Calculated properties

ruthenium interstitial in amorphous ZrSiO$_4$, q = +1, E$_F$ = E$_g$/2 above the VBM, average of the lowest-energy sites of all cells | DD-PBE0 on r2SCAN geometries (remark: not checked against measurements; a learned potential made the glass) | solution energy relative to a free ruthenium atom -3.16 eV
vacancy of B beside O on N's site in free-standing monolayer h-BN | HSE06 hybrid DFT (remark: such sites, shapes and spins missed their lab check) | separation between the O atom and its closest neighbour, B, for q = 0 1.38 angstrom | Bader charge on O (q = 0) -1.61 e | M$_{tot}$ (spin only, q = -1) 1 μB | separation between the O atom and its closest neighbour, B, for q = -1 1.36 angstrom | Bader charge on O (q = -1) -1.62 e | M$_{tot}$ (spin only, q = -2) 0.0 μB
4H-carborundum, complex formed by a Ti-for-Si substitution and a Mg-for-Si substitution ($\mathrm{Ti_{Si}}$–$\mathrm{Mg_{Si}}$), 4H polytype, charge 0, spin 1, on the quasi-cubic site of Si and the quasi-cubic site of Si, about C1 symmetry, nucleus: Si with 4 C at 1.84 to 1.88 Å, 3.78 Å from the atom with the most spin | HSE06 hybrid DFT (remark: the ground state is unsure; the isotropic part lacks core polarization) | A$_{iso}$(²⁹Si) 14.3 MHz | axial component b of the ²⁹Si hyperfine tensor (A∥ = a + 2b) 0.26 MHz
one In atom adsorbed on clean p(2×2)-reconstructed Ge(100) with asymmetric dimers | DFT (PBEsol) (remark: the same calculation in r2SCAN+rVV10 missed its lab check on metal adatoms) | ΔE$_{ads}$ from the free atom (negative = exothermic) -2.581 eV
Si-Br hydrolysis of Si(SiH$_3$)$_3$-Br by H2O (halogen-etched Si cluster model, aqueous), 4 additional explicit water molecules, pure water, associative mechanism | PBE0-D3(BJ)/SMD//B3LYP-D4 (remark: this method missed its lab check; in ωB97M-V/SMD it lies below a neighboring minimum, so is no barrier from that side) | free-energy change from the separated reactants to the second transition state (Si–Br bond scission accompanied by hydrogen transfer) at 25 °C 13.2 kJ mol⁻¹
β-Si$_3$N$_4$(0001) (NH$_2$: 6.0/nm², NH: 6.0/nm²), reaction N-Ti(NH2)2(NMe2)* + NH3 → N-Ti(NH2)3* + HNMe2 (co-reactant's ligand exchange; following N-H* + Ti(NMe2)4 → N-Ti(NMe2)3* + HNMe2 and then N-Ti(NMe2)3* + NH3 → N-Ti(NH2)(NMe2)2* + HNMe2 and then N-Ti(NH2)(NMe2)2* + NH3 → N-Ti(NH2)2(NMe2)* + HNMe2; the grafted Ti is bonded to one NH of the surface), slab area 1.50 nm² per cell | transition-state theory on rev-vdW-DF2//r2SCAN+rVV10 (remark: r2SCAN+rVV10 missed its lab check on barriers) | base-10 logarithm of the forward reaction rate (s⁻¹ per vacant site) for the gaseous reactant at 1 Torr and 100 °C -4.4 | base-10 logarithm of the forward reaction rate (s⁻¹ per vacant site) for the gaseous reactant at 1 Torr and 200 °C -3.0 | base-10 logarithm of the forward reaction rate (s⁻¹ per vacant site) for the gaseous reactant at 1 Torr and 300 °C -2.1 | base-10 logarithm of the forward reaction rate (s⁻¹ per vacant site) for the gaseous reactant at 1 Torr and 400 °C -1.4 | common logarithm of the rate coefficient in s⁻¹ for reaction from the adsorbed state at T = 100 °C 1.7 | common logarithm of the rate coefficient in s⁻¹ for reaction from the adsorbed state at T = 200 °C 4.1
hydroxylated monoclinic HfO2(-111), with 2.3 terminal OH and 2.3 bridging OH per nm², band of the Hf-O stretch of OH bonded to two Hf (mixed with the bend of OH bonded to two Hf; antisymmetric Hf-O stretch of O bonded to four Hf; the higher in wavenumber of 2 such; one mode per cell) at the reacting site after the step O-HfCl3* + H2O → O-HfCl2(OH)* + HCl (earlier: HfCl4 binds at O-H and loses Cl as HCl), 1.3 nm² cell | rev-vdW-DF2 (remark: the product may have lower forms) | average length of the stretching bonds 2.070 angstrom
α-quartz germanium oxide (space group P3$_1$21, No. 152), interstitial Ca ($\mathrm{Ca_{i}}$), in the lowest-energy configuration along its migration path | r2SCAN meta-GGA (remark: not checked against measurements) | lowest principal value of the force dipole tensor at defect charge q = +2, Fermi level at the top of the valence band (positive when it dilates the crystal) -0.7 eV | middle principal elastic dipole moment at charge +2, Fermi level at VBM (sign convention: positive expands the crystal) 4.3 eV | highest elastic dipole principal value for the defect with charge +2, Fermi level at the top of the valence band (expansion positive) 10.0 eV
bare MgO film surface, (100) orientation, reaction H2S → SH* + H* (dissociative adsorption), periodic surface cell, 1.41 nm² | ωB97M-V//r2SCAN+rVV10 (remark: not checked against measurements) | binding energy before reaction (negative if bound) -0.28 eV | ΔE$_{rxn}$ from the separated reactants to the product -0.55 eV
sapphire (aluminium oxide), complex formed by a Mg-for-Al substitution and a Ga-for-Al substitution ($\mathrm{Mg_{Al}}$–$\mathrm{Ga_{Al}}$), charge +1, spin 1, about C1 symmetry, nucleus: O with 4 Al at 1.87 to 2.01 Å, 2.5 Å from the atom with the most spin | HSE06 hybrid DFT | PAW-sphere p spin population of the atom 0.107 electrons
W on Ga's site with added H near the interface of amorphous Al2O3 on β-Ga2O3(-201), β-Ga$_2$O$_3$, d = 0.3 Å from interface 1 | HSE06 hybrid DFT (remark: one site in one model; not checked against measurements) | E$_b$(H) at constant q = +1 (vs. free H atom, E$_b$ > 0 means bound) 2.08 eV | E$_b$(H) at constant q = 0 (vs. free H atom, E$_b$ > 0 means bound) 2.94 eV | binding energy (positive if bound) relative to a free H atom (Fermi level at the CBM of β-Ga2O3) 2.43 eV
ferroelectric lithium metatantalate (space group R3c, No. 161), Bi-for-Li substitution ($\mathrm{Bi_{Li}}$) | r2SCAN with HSE06 band edges (remark: a further charge may be stable) | q$_{max}$ (stable charge states) 4 e | minimum stable charge state 2 e
non-polar orthorhombic (Pbcn) HfO2 with N on 3.12% of the anion sites and compensating vacancies on 1.56% of the O sites, pseudomorphic to the polar phase's (111) plane biaxially strained by +2%, adopting its own minimum-energy orientation, Hf$_{32}$O$_{61}$N$_2$ cell | HSE06 on r2SCAN+rVV10 geometries (remark: not checked against measurements) | calculated band gap (counting any defect levels) 5.0 eV
zinc-blende Si$_{0.5}$Ge$_{0.5}$, complex formed by a vacancy on the Si sublattice and a Sn-for-Ge substitution ($\mathrm{V_{Si}}$–$\mathrm{Sn_{Ge}}$), an ordered alloy, charge +1, spin 1/2, about Cs symmetry, nucleus: Si with 3 Ge at 2.39 to 2.44 Å and 1 Sn at 2.68 Å, 5.86 Å from the atom with the most spin | r2SCAN on HSE06 geometries (remark: sensitive to the k-mesh) | local spin population from Voronoi analysis 0.070 electrons
hydroxylated tetragonal SrTiO$_3$(001) (SrO termination, reconstructed) with Sr-Sr bridging OH and lattice OH, after adsorbing 6.6 HF per nm², 1.21 nm^2 surface supercell | HSE06//r2SCAN+rVV10 (remark: a rebuilt layer, which a real surface needn't reach) | valence band maximum of the slab's upper half relative to vacuum -6.86 eV | lowest empty level of the top half of the slab, measured from vacuum -3.05 eV
the reaction Si2Cl6* → SiCl2SiCl3* + Cl* on Co/Si-terminated CoSi(100) precovered with 20.5 Co per nm², 1.17 nm² cell | rev-vdW-DF2 (remark: this method missed its lab check on clean surfaces' barriers; it may split as it lands; further bonds break past the saddle) | transition-state energy relative to the adsorbed reactant 0.12 eV